1. HfZr2C2 in C2/c: the RPA on formation and cohesion (on r2SCAN's orbitals) cohesive energy by the RPA 7.33 eV per atom
2. Zr3NbC4 in R-3m: the RPA on formation and cohesion (on r2SCAN's orbitals) cohesive energy by the RPA 7.59 eV per atom
3. CdSn2As2 in R-3m: the RPA on formation and cohesion (on r2SCAN's orbitals) cohesive energy by the RPA 2.73 eV per atom
4. BaZrN2 in P4/nmm: the RPA on formation and cohesion (on r2SCAN's orbitals) cohesive energy by the RPA 5.73 eV per atom